Simulation summary

compound; case; functional; remark; defect transition level (+1/-1) above EV of GaAs [eV]
O vacancy with added H near the Al2O3/As-terminated GaAs(001) interface; depth 1.8 Å into a-Al2O3 above interface 1, the upper GaAs(001) face with As termination; HISS; "one site in one model; the same calculation in HSE06 missed its lab check"; 0.53